First-principles data

r2SCAN run on MgN₂Ti₂ (space group P-3m1) (remark: the magnetic order is undecided) finished: net moment = 0.17 μB per atom
r2SCAN run on Cu₈Li₆Zn₁₅ (space group R-3m) finished: net moment = 0.00 μB per atom